HSE06 ΔSCF on r2SCAN+rVV10 geometries predicts that an N atom (bonded to 3 H, and to Hf of the surface; donating an H bond to F) of intact adsorbed NH3 on fluorinated m-HfO₂(-111) slab with 18.3 F atoms per nm² of surface (θ = 0.76 nm⁻²) (remark: not checked against measurements; the surface is metastable, as it has a lower form; a bond of the surface opens) has a core-level N 1s binding-energy shift (relative to N bonded to 3 H in gaseous NH3) of 1.44 eV.
LDA gives ZnO:Be (rock salt, 4 Be_Zn in 16 f.u.) (SG P1, 1 SQS cell, unstressed) (remark: not checked against measurements; the rock-salt cell is probably only metastable; the rock-salt cell is far from its ideal form; functionals give different forms of the rock-salt cell) a computed band gap of 1.27 eV.
r2SCAN gives the Hf_Al–Nᵢ pair in wurtzite aluminum nitride (most stable geometry for each charge state) (remark: not checked against measurements) a lowest principal value of the elastic dipole (positive if it expands the crystal) (charge +1, Fermi level at the valence band top) of 19.3 eV, a middle principal value of the elastic dipole (positive if it expands the crystal) (charge +1, Fermi level at the valence band top) of 21.2 eV and a highest principal value of the elastic dipole (positive if it expands the crystal) (charge +1, Fermi level at the valence band top) of 29.7 eV.
transition-state theory on HSE06-D3(BJ)//r2SCAN+rVV10 predicts that the reaction Si-H* + VCl4 → Si-VCl3* + HCl (ligand exchange on a hydrogen-ended surface) on Si(100)-(2×1) with H-Si-Si-H surface dimers (1.18 nm² supercell) (remark: not checked against measurements) has a log10 of the rate of crossing the barrier in s⁻¹ (from the gas at 1 Torr, per free site, 100 °C) of -7.5, a log10 of the rate of crossing the barrier in s⁻¹ (from the gas at 1 Torr, per free site, 200 °C) of -5.7, a log10 of the rate of crossing the barrier in s⁻¹ (from the gas at 1 Torr, per free site, 300 °C) of -4.5, a log10 of the rate of crossing the barrier in s⁻¹ (from the gas at 1 Torr, per free site, 400 °C) of -3.6, a log10 of the rate constant of crossing the barrier in s⁻¹ (from the adsorbed state, 100 °C) of -2.1 and a log10 of the rate constant of crossing the barrier in s⁻¹ (from the adsorbed state, 200 °C) of 0.9.
LAK on r2SCAN geometries predicts that an O atom (bonded to 4 In at 2.10 to 2.37 Å) in non-crystalline In-Ga oxide of metal composition In:Ga = 3:1 (pristine, quenched model 5) (remark: such values missed their lab check; a learned potential made the glass) has a quadrupole coupling C_Q of ¹⁷O of 2.48 MHz.
rev-vdW-DF2 predicts that the reaction H2O2* → 2 OH* on Ir(111) precovered with 1.9 (MeCp) per nm² (supercell area of 1.61 nm²) (remark: this method missed its lab check on clean surfaces' barriers; no saddle was found on the path; the clean surface's cell may differ in width) has an energy of the proposed path's top less that on the clean surface, both relative to the gas of -0.11 eV.
ωB97M-V/C-PCM//B3LYP-D4 gives the oxidation of the Ge–Ge bond in the Ge model cluster GeH₂(GeH₃)-GeH₃ by aqueous H₂O₂ (no additional explicit waters, 1 M etchant, concerted oxidation) (remark: this method missed its lab check; a closed shell was kept, though an open one is lower; probably too high, as this functional overestimates saddles with a long O-O bond) a Gibbs energy of the transition state relative to the separated reactants (2 Ge-O bonds form, Ge-Ge breaks, O-O breaks and H transfer, 25 °C) of 193.5 kJ/mol.
r2SCAN gives an O atom (bonded to 2 In and 2 Ga; 2.89 Å from the defect) at interstitial H (charge -1; as H on metal; nearest metals In at 1.8 Å, In at 2.2 Å, In at 2.8 Å, Ga at 3.6 Å and In at 3.6 Å) in amorphous InGaZnO_x (In/Ga/Zn molar ratio 3/1/1) (remark: not checked against measurements; a learned potential made the glass; the structure isn't a minimum in HSE06; usually not the lowest form at this charge; includes a lasting rearrangement of the glass; without the cell's charged background, about 0.2 eV higher per unit of positive charge; with the core hole its sign may differ) an initial-state O 1s binding-energy shift (relative to its element's mean in the defect-free film) of 0.16 eV and an initial-state O 1s binding-energy shift (relative to the same atom without the defect) of -0.18 eV.
HSE06 on r2SCAN geometries predicts that an In atom (bonded to 7 O; to 6 O without the defect; 2.68 Å from the defect) at interstitial H (charge -1; as a hydroxyl; nearest metals Ga at 2.6 Å, In at 2.7 Å, Ga at 2.8 Å, Ga at 3.1 Å and Ga at 3.2 Å) in non-crystalline In-Ga oxide of metal composition In:Ga = 1:5 (remark: such values missed their lab check, which had only other elements; a learned potential made the glass; metals trap two of the electrons, and in HSE06 such forms are almost never as stable as charge +1; includes a lasting rearrangement of the glass; the sign means little, as η is near 1) has a quadrupole coupling C_Q of ¹¹⁵In of 154 MHz.
LAK ΔSCF on r2SCAN geometries predicts that a hydroxyl's O at interstitial H (charge -1; with two electrons trapped on metals) in non-crystalline Ga-Zn oxide of metal composition Ga:Zn = 1:1 (remark: a learned potential made the glass; without the cell's charged background, about 0.2 eV higher per unit of positive charge; some sites may ionize in a larger cell; most sites include a lasting rearrangement of the glass) has a core-level O 1s binding-energy shift (relative to its element's mean in the defect-free film, mean over the 6 sites where it's bonded to 3 Zn) of 0.71 eV.
optB88-vdW//rev-vdW-DF2 predicts that Mo(acac)3 adsorbed on Mo(110) precovered with 4.6 CH3 per nm² (1.75 nm² cell, acac: acetylacetonate) (remark: the same calculation in rev-vdW-DF2 missed its lab check on clean surfaces) has an adsorption energy (negative if bound) of -3.47 eV and a change in adsorption energy from the clean surface (positive if weaker) of 3.04 eV.
PBE0-D3(BJ)//ωB97X-D3(BJ) predicts that the gas-phase protolysis Ta((CH3)3CN)(N(CH3)2)3 + CH3CH(CH3)OH → Ta(CH3CH(CH3)O)((CH3)3CN)(N(CH3)2)2 + HN(CH3)2 (remark: the same calculation in ωB97M-V missed its lab check on transition metals' reaction enthalpies) has a reaction enthalpy at 298 K of -62.4 kJ/mol.
harmonic transition-state theory on rev-vdW-DF2 predicts that SiBr(a) + H(a) → HBr(a) + Si(a) on W(110) (remark: this method missed its lab check on barriers; only an estimate, as no saddle converged) has a log10 of the forward rate constant in s⁻¹ (200 °C, per site at unit coverages) of -9.5, a log10 of the forward rate constant in s⁻¹ (300 °C, per site at unit coverages) of -5.4, a log10 of the forward rate constant in s⁻¹ (400 °C, per site at unit coverages) of -2.5 and a log10 of the backward rate constant in s⁻¹ (300 °C, per site at unit coverages) of 7.9.
RPBE//rev-vdW-DF2 predicts that SiF₄ adsorbed on Si-terminated IrSi(011) (b < a < c) precovered with 15.3 Si nm⁻² (supercell area of 1.57 nm²) (remark: the same calculation in rev-vdW-DF2 missed its lab check on clean surfaces; the layer is metastable) has an adsorption energy (negative if bound) of 0.12 eV and a change in adsorption energy from the clean surface (positive if weaker) of 0.01 eV.
HSE06 on r2SCAN geometries predicts that N dopant on the As sublattice at the Ga-core Lomer dislocation (pure edge) in GaAs (gallium(III) arsenide) [F-43m, no. 216] (Burgers vector 1/2⟨110⟩, line along ⟨110⟩, glide plane (001), core structure: 5/7 ring, one defect per 16.0 Å of line) (remark: the same calculation in r2SCAN missed its lab check in Si; the crystal between the cell's cores is strongly sheared) has a binding energy to the dislocation (positive if they attract, charge 0) of 1.16 eV.
RPBE//r2SCAN+rVV10 gives the etch step *TaCl2 + *Cl → TaCl3(g) (the Ta is an adatom, and takes Cl from the terrace) on Ta(110) with 0.8×10¹⁴ cm⁻² Cl adsorbed on the terrace (1.23 nm² supercell) (remark: not checked against measurements; a higher saddle may lie on the way; a structure isn't fully relaxed; its electronic state is in doubt; the saddle may be that of another motion) a reverse barrier (from the adsorbed products) of 0.14 eV.
r2SCAN predicts that an In atom (bonded to 7 O; to 6 O without the defect; 3.60 Å from the defect) at interstitial H (charge -1; as a hydroxyl; nearest metals In at 2.4 Å, Ga at 2.6 Å, In at 2.8 Å, Ga at 3.1 Å and Ga at 3.3 Å) in non-crystalline In-Ga oxide of metal composition In:Ga = 1:1 (remark: not checked against measurements; a learned potential made the glass; metals trap two of the electrons, and in HSE06 such forms are almost never as stable as charge +1; without the cell's charged background, about 0.2 eV higher per unit of positive charge; with the core hole its sign may differ) has an initial-state In 1s binding-energy shift (relative to its element's mean in the defect-free film) of -0.05 eV and an initial-state In 1s binding-energy shift (relative to the same atom without the defect) of 0.03 eV.
r2SCAN+rVV10 predicts that one S atom on free-standing monolayer 1H-MoS2 with two S vacancies, one in each face and as close as they can be (remark: r2SCAN+rVV10 missed the one such barrier measured; bonds of the sheet break open; changing places with one of the sheet's atoms may be far easier) has an energy relative to the free atom (at the transition state for passing through) of -3.30 eV and an energy relative to an adatom on the pristine sheet (at the transition state for passing through) of -1.30 eV.
PBEsol ΔSCF on r2SCAN+rVV10 geometries predicts that a C atom (in a molecule with no bond to the surface; bonded to H, O and C) of intact adsorbed benzaldehyde on Ru(0001), with a full layer of H in fcc hollows (coverage 0.99 per nm²) (remark: its lab check passed, but had no case like this; a charge-transfer final state, so the main line may lie higher) has a core-level C 1s binding energy (from the Fermi level, calibrated to one measured line) of 285.63 eV.
r2SCAN with HSE06 band edges gives the point defect As_La in bixbyite lanthanum(III) oxide (site 8a, first shell 6 × O at 2.45 Å on average, μ_i = μ_i(elemental)) (remark: not checked against measurements) a formation energy with Fermi level in mid gap of 6.69 eV and a most stable charge with Fermi level in mid gap of 0.00 e.
DD-PBE0 on HSE06 geometries gives interstitial Zn in diamond-cubic Ge [Fd-3m] (at the measured lattice, charge +1, spin 1/2, about Td symmetry, nucleus: Ge with 4 Ge at 2.44 to 2.45 Å, 5.02 Å from the atom with the most spin, mean of 4 alike) (remark: probably depends on the cell's size) a net spin on the atom (in its Voronoi cell) of 0.050 electrons.
r2SCAN + one-dimensional multiphonon theory with HSE06 coupling predicts that the V_O–V_O pair in α-aluminium oxide [R-3c, no. 167] (overall spin moment 1 μB when the defect charge is +1, 0 μB when it is 0) (remark: other routes probably dominate; such values missed their lab check badly, and real capture can be far faster) has a direct multiphonon capture cross-section at 300 K (hole capture at charge 0) of 3.4e-24 cm².
PBEsol predicts that the band of the Si-O stretch of OH bonded to Si (mixed with the motion of the slab's own bonds; the higher in wavenumber of 2 such; 2 modes per cell) at the reacting site after the step Ru(chd)(CO)3 → Ru(chd)(CO)2* + CO (chd = 1,3-cyclohexadiene) on α-cristobalite SiO₂(101) surface with 4.9 single silanol groups per nm² (1.6 nm² surface cell) (remark: such values missed their lab check in r2SCAN+rVV10; the product may have lower forms) has a harmonic wavenumber (intensity-weighted mean) of 955 cm-1.
optB86b-vdW on r2SCAN geometries gives vacancy-mediated migration of cadmium in HfN (hafnium mononitride) [Fm-3m, no. 225] (substituting for Hf, as a complex with a vacant Hf site) (remark: not checked against measurements) a solute-vacancy binding energy (positive if they attract) of 0.04 eV.